Calculated properties

Within PET-OMAD-S (machine-learned potential), Sn2Si5C (space group Cm) is found to have a heat of formation of 0.21 eV per atom.
Within hybrid DFT (HSE06), In$_3$PSb$_2$ (space group P$\bar{3}$m1, No. 164) (remark: doubtful: it includes the strain energy of another functional's geometry) is found to have a heat of formation of 0.01 eV per atom.
Within r²SCAN+D3(BJ), PdTa2S4TeSe (space group Cm) is found to have a heat of formation of -0.90 eV per atom.
Within MACE-MPA-0 (machine-learned potential), Sn$_4$Se$_3$STe$_4$ (space group Cm, No. 8) (remark: doubtful: it includes the strain energy of another functional's geometry) is found to have a heat of formation of -0.20 eV per atom.
Within DFT (PBEsol), Ti$_4$Pd$_4$Au$_3$ (space group I4/mmm, No. 139) is found to have a heat of formation of -0.60 eV per atom.
VRh$_3$Ga$_2$ (space group P4/mmm, No. 123) was studied in vdW-DF3-opt2 (remark: doubtful: it includes the strain energy of another functional's geometry), where its heat of formation equals -0.55 eV per atom.
hafnium pyrovanadate (HfV$_2$O$_7$) (space group Pa$\bar{3}$, No. 205) was studied in hybrid DFT (HSE06), where its heat of formation equals -2.83 eV per atom.
Cu₄Ge₂SeSTe₄ (space group Cm) was studied in hybrid DFT (HSE06) (remark: doubtful: it includes the strain energy of another functional's geometry), where its heat of formation equals -0.21 eV per atom.
Within DFT (r2SCAN), SrIr$_2$In$_2$ (space group I4/mmm, No. 139) is found to have a heat of formation of -0.43 eV per atom.
Pb$_4$Cd$_2$Te$_3$Se$_3$ (space group C2, No. 5) was studied in PET-MAD-S 1.6 (machine-learned potential), where its heat of formation equals -0.56 eV per atom.
Al₂TeSeS₃ (space group Cm) was studied in SevenNet-0+D3(BJ) (machine-learned potential), where its heat of formation equals -0.62 eV per atom.
HfTaS3Se (space group Pm) was studied in optB88-vdW (remark: doubtful: it includes the strain energy of another functional's geometry), where its heat of formation equals -1.46 eV per atom.
Sr4Ir2CdIn3 (space group Cm) was studied in r²SCAN+SOC (remark: doubtful: it includes the strain energy of another functional's geometry), where its heat of formation equals -0.42 eV per atom.
VCrGe$_2$O$_8$ (space group Imm2, No. 44) was studied in DFT (LDA) (remark: doubtful: it includes the strain energy of another functional's geometry), where its heat of formation equals -2.26 eV per atom.
Mn$_2$CoAl (space group P4mm, No. 99) was studied in BEEF-vdW (remark: doubtful: it includes the strain energy of another functional's geometry), where its heat of formation equals -0.12 eV per atom.
FrKI$_2$ (space group R$\bar{3}$m, No. 166) was studied in PET-MAD-S 1.6 (machine-learned potential), where its heat of formation equals -1.81 eV per atom.
Within hybrid DFT (HSE06), BaAg2GeS4 (space group I222) is found to have a heat of formation of -0.91 eV per atom.
Mg$_3$SiGe (space group Pmc2$_1$, No. 26) was studied in PET-OMAD-S (machine-learned potential), where its heat of formation equals -0.11 eV per atom.
Sr2ZnO3 (space group C2/c) was studied in MACE-MPA-0 (machine-learned potential), where its heat of formation equals -2.42 eV per atom.
Within GAM, Nb$_4$Ru$_4$C$_3$N (space group I4mm, No. 107) is found to have a heat of formation of -0.05 eV per atom.
A 2D slab of MnNi$_2$S$_6$ (space group C2/m, No. 12) (1-layer) was studied in DFT (r2SCAN) (remark: doubtful: it includes the strain energy of another functional's geometry), where its heat of formation equals -0.48 eV per atom.
Ga$_6$NSb$_3$As$_2$ (space group Pm, No. 6) was studied in PET-OMAD-S (machine-learned potential), where its heat of formation equals -0.06 eV per atom.
Within DFT (r2SCAN), TiV$_3$Ru$_8$Ni$_4$ (space group I4/mmm, No. 139) is found to have a heat of formation of -0.21 eV per atom.
Hf$_3$Ti$_2$C$_2$N$_3$ (space group Imm2, No. 44) was studied in DFT (PBEsol), where its heat of formation equals -1.54 eV per atom.